Calculated properties

| Crystal | Space group | Functional | Result |
|---|---|---|---|
| VInSn4 | P4/mcc | DFT-r2SCAN | electrons per atom (filled shells, Sn 5s) 1.5; band centre from the Fermi level (filled shells, Sn 5s) -6.95 eV; electrons per atom (filled shells, Sn 5p) 2.5; band centre from the Fermi level (filled shells, Sn 5p) -3.03 eV |
| Al2CsP5O16 | Pc | DFT-r2SCAN | electrons per atom (filled shells, Cs 5p) 6.0; band centre from the valence band top (filled shells, Cs 5p) -5.53 eV; electrons per atom (filled shells, Al 3p) 0.8; band centre from the valence band top (filled shells, Al 3p) -5.61 eV; electrons per atom (filled shells, P 3p) 1.1; band centre from the valence band top (filled shells, P 3p) -5.86 eV |
| V2RhTe6 | C2/m | r2SCAN+rVV10 | electrons per atom (filled shells, Te 5p) 4.2; band centre from the Fermi level (filled shells, Te 5p) -3.12 eV |
| CuRhMg5 | Cmcm | DFT-r2SCAN | electrons per atom (filled shells, Rh 4d) 9.0; band centre from the Fermi level (filled shells, Rh 4d) -2.08 eV; electrons per atom (filled shells, Cu 3d) 9.9; band centre from the Fermi level (filled shells, Cu 3d) -3.00 eV |
| ScAuZnIn | F-43m | DFT-r2SCAN | electrons per atom (filled shells, Sc 3d) 2.1; band centre from the Fermi level (filled shells, Sc 3d) -2.50 eV; electrons per atom (filled shells, Au 5d) 9.6; band centre from the Fermi level (filled shells, Au 5d) -5.56 eV; electrons per atom (filled shells, Zn 3d) 10; band centre from the Fermi level (filled shells, Zn 3d) -8.08 eV |
| Zr3GeCN | P-3m1 | DFT-r2SCAN | electrons per atom (filled shells, C 2p) 3.3; band centre from the Fermi level (filled shells, C 2p) -3.16 eV; electrons per atom (filled shells, N 2p) 4.1; band centre from the Fermi level (filled shells, N 2p) -5.22 eV |
| C8H8INO | P21/c | r2SCAN+rVV10 | electrons per atom (filled shells, C 2p) 2.7; band centre from the valence band top (filled shells, C 2p) -5.02 eV; electrons per atom (filled shells, H 1s) 0.6; band centre from the valence band top (filled shells, H 1s) -5.90 eV; electrons per atom (filled shells, O 2p) 4.7; band centre from the valence band top (filled shells, O 2p) -3.42 eV |
| Eu2LiGe3 | Pnnm | DFT-r2SCAN | electrons per atom (filled shells, Eu 5d) 1.6; band centre from the Fermi level (filled shells, Eu 5d) -2.81 eV; electrons per atom (filled shells, Eu 4f) 6.8; band centre from the Fermi level (filled shells, Eu 4f) -0.30 eV; electrons per atom (filled shells, Ge 4s) 1.3; band centre from the Fermi level (filled shells, Ge 4s) -8.38 eV |
| Cs2TiGe3O9 | P63/m | DFT-r2SCAN | electrons per atom (filled shells, Ge 4p) 1.0; band centre from the valence band top (filled shells, Ge 4p) -4.02 eV; electrons per atom (filled shells, O 2p) 5.0; band centre from the valence band top (filled shells, O 2p) -2.09 eV |
| ZnAu6 | P4/mmm | DFT-r2SCAN | electrons per atom (filled shells, Au 5d) 9.8; band centre from the Fermi level (filled shells, Au 5d) -4.33 eV; electrons per atom (filled shells, Zn 3d) 10; band centre from the Fermi level (filled shells, Zn 3d) -7.82 eV |
| Zn5CuSr2 | Cmcm | DFT-r2SCAN | electrons per atom (filled shells, Cu 3d) 9.9; band centre from the Fermi level (filled shells, Cu 3d) -2.80 eV; electrons per atom (filled shells, Zn 3d) 10; band centre from the Fermi level (filled shells, Zn 3d) -7.37 eV |
| Bi3TlLi2S6 | C2/m | DFT-r2SCAN | electrons per atom (filled shells, Tl 6s) 1.9; band centre from the valence band top (filled shells, Tl 6s) -4.51 eV; electrons per atom (filled shells, Tl 6p) 1.1; electrons per atom (filled shells, Bi 6s) 1.9; band centre from the valence band top (filled shells, Bi 6s) -10.46 eV; electrons per atom (filled shells, Bi 6p) 2.2 |
| Ga4Zn7Ag | P-3m1 | DFT-r2SCAN | electrons per atom (filled shells, Ga 4p) 2.6; band centre from the Fermi level (filled shells, Ga 4p) -4.33 eV |
| HfNiRhGa | F-43m | DFT-r2SCAN | electrons per atom (filled shells, Hf 5d) 3.0; band centre from the Fermi level (filled shells, Hf 5d) -3.24 eV; electrons per atom (filled shells, Ni 3d) 8.8; band centre from the Fermi level (filled shells, Ni 3d) -2.33 eV; electrons per atom (filled shells, Rh 4d) 8.3; band centre from the Fermi level (filled shells, Rh 4d) -3.19 eV |
| SrAgIn2 | Cmcm | DFT-r2SCAN | electrons per atom (filled shells, Ag 4d) 9.8; band centre from the Fermi level (filled shells, Ag 4d) -5.16 eV; electrons per atom (filled shells, In 5s) 1.4; band centre from the Fermi level (filled shells, In 5s) -5.48 eV; electrons per atom (filled shells, In 5p) 2.5; band centre from the Fermi level (filled shells, In 5p) -2.32 eV |
| ZrRb2Cl4F2 | C2/m | r2SCAN+rVV10 | electrons per atom (filled shells, Rb 4p) 6.0; band centre from the valence band top (filled shells, Rb 4p) -8.23 eV; electrons per atom (filled shells, Zr 4d) 1.8; band centre from the valence band top (filled shells, Zr 4d) -2.71 eV; electrons per atom (filled shells, Cl 3p) 5.5; band centre from the valence band top (filled shells, Cl 3p) -1.13 eV |